DFT results

According to GGA-PBEsol, Mo substituting for Mn in L21 Fe₂MnSi (1 in 8) has a substitution energy of 0.46 eV.
According to GGA-PBEsol, vanadium substituting for Ti in D019 InTi₃ (1 in 18) has a substitution energy of 0.49 eV.
At the r2SCAN meta-GGA level, Zr substituting for Hf in HfNiAl₅ intermetallic [P4/mmm] (1 in 4) shows a substitution energy of -0.40 eV.
At the GGA-PBEsol level, Pt substituting for Pb (site 2 of 2) in lead oxide (Pb₃O₄) [Pbam] (1 in 12) shows a substitution energy of 2.37 eV.
According to HSE06 hybrid DFT, V substituting for Mo (site 2 of 2) in NaMoO2 [P-1] (1 in 8) (remark: doubtful: the cell isn't fully relaxed) has a substitution energy of -0.91 eV.
According to MACE-MPA-0+D3(BJ) (machine-learned potential), Te substituting for In in β-InSe (1 in 16) (remark: doubtful) has a substitution energy of 1.91 eV.
According to r2SCAN meta-GGA, Ba substituting for La (15-fold site) in La₂Zn₅Sn intermetallic [P2₁/m] (1 in 8) has a substitution energy of 1.39 eV.
According to r2SCAN meta-GGA, S substituting for Se (3-fold site) in lanthanum zirconium selenide (LaZr₄Se₈) [R3̄m] (1 in 16) has a substitution energy of -0.36 eV.
At the GGA-PBEsol level, Cd substituting for Hg (next to 4 Te) in Hg₂SeTe [R3m] (1 in 16) shows a substitution energy of -0.45 eV.
At the r²SCAN+SOC level, Hf substituting for Ca in CaMg₃ intermetallic [P6₃/mmc] (1 in 12) (remark: doubtful: it includes the strain energy of another functional's geometry) shows a substitution energy of 1.08 eV.
According to HSE06 hybrid DFT, Ga substituting for Zn in lead tin zinc sulfide (PbSn₂ZnS₄) [P1] (1 in 4) (remark: doubtful: it includes the strain energy of another functional's geometry) has a substitution energy of 0.99 eV.
According to r²SCAN+D3(BJ)-ATM, Cd substituting for In in Ti4InN2S [P-6m2] (1 in 4) has a substitution energy of 0.30 eV.
According to HSE06 hybrid DFT, Cs substituting for Rb in Rb₂SeF₄Br₂ [I4/mmm] (1 in 8) (remark: doubtful: it includes the strain energy of another functional's geometry) has a substitution energy of -0.03 eV.
At the HSE06 hybrid DFT level, Sb substituting for P in scandium zirconium phosphide (ScZr₂P) [Cmcm] (1 in 6) shows a substitution energy of 1.70 eV.
At the r²SCAN+SOC level, Mo substituting for Nb in TiNbWAl9 [Cm] (1 in 5) (remark: doubtful: it includes the strain energy of another functional's geometry) shows a substitution energy of 0.55 eV.
At the SCAN+rVV10 level, S substituting for Br in francium lutetium silver bromide (Fr₂LuAgBr₆) [I4/mmm] (1 in 18) (remark: doubtful: it includes the strain energy of another functional's geometry) shows a substitution energy of 2.60 eV.
At the vdW-DF3-opt1 level, As substituting for Se (site 2 of 5) in ZnCd₅Se₅Te [P1] (1 in 10) (remark: doubtful: it includes the strain energy of another functional's geometry) shows a substitution energy of 1.88 eV.
According to GGA-PBEsol, Mn substituting for Zn (site 1 of 2) in cadmium zinc sulfide (Cd₃ZnS₄) [P3m1] (1 in 6) has a substitution energy of 0.63 eV.
At the r2SCAN meta-GGA level, S substituting for O in lanthanum tin oxide (La₅Sn₃O) [Fmmm] (1 in 4) (remark: doubtful) shows a substitution energy of 3.04 eV.
According to DFT-LDA, Sb substituting for Ge in Ge₂As₂Te₅ [P3̄m1] (1 in 8) (remark: doubtful: it includes the strain energy of another functional's geometry) has a substitution energy of 0.46 eV.
According to DFT-LDA, I substituting for Se (site 5 of 5) in Hg₆SSe₅ [P1] (1 in 10) (remark: doubtful: it includes the strain energy of another functional's geometry) has a substitution energy of 0.09 eV.
At the MACE-MPA-0 (machine-learned potential) level, Zn substituting for Al (12-fold site) in Ir₅Al₆ intermetallic [C2/m] (1 in 18) shows a substitution energy of 1.14 eV.
According to GGA-PBEsol, Co substituting for Ge (site 1 of 2) in GeS₂ [Fdd2] (1 in 12) (remark: doubtful) has a substitution energy of 1.76 eV.
According to N12, Ca substituting for Y in yttrium phosphide (YP₅) [P2₁/m] (1 in 6) has a substitution energy of 1.32 eV.
At the HSE06 hybrid DFT level, In substituting for Ge in zirconium tantalum germanide (Zr₅TaGe₄) [P4/m] (1 in 12) (remark: doubtful: it includes the strain energy of another functional's geometry) shows a substitution energy of 2.04 eV.
At the r²SCAN+rVV10 level, Ir substituting for Al in Al₂ZnO₄ spinel (1 in 8) shows a substitution energy of 7.10 eV.
At the PET-OMat-S (machine-learned potential) level, Rh substituting for Pd in pyrite-type PdN₂ (1 in 8) shows a substitution energy of -0.36 eV.
At the GGA-PBEsol level, Cd substituting for In in BaCu3InS4 [Ama2] (1 in 4) shows a substitution energy of 0.33 eV.
According to r2SCAN meta-GGA, Bi substituting for Mo (next to 6 S) in Mo₃NbS₇Se [Pm] (1 in 6) (remark: doubtful: it includes the strain energy of another functional's geometry) has a substitution energy of 5.19 eV.
At the r2SCAN meta-GGA level, Pt substituting for Zr in ferroelectric orthorhombic ZrO₂ (1 in 16) shows a substitution energy of 10.16 eV.
At the HSE06 hybrid DFT level, Ni substituting for Si in cobalt iron silicide (Co₂FeSi) [Fm3̄m] (1 in 8) shows a substitution energy of 1.54 eV.
According to r2SCAN meta-GGA, Cl substituting for S (site 1 of 2) in CdCu₂SiS₃Se [Cm] (1 in 12) (remark: doubtful) has a substitution energy of 1.62 eV.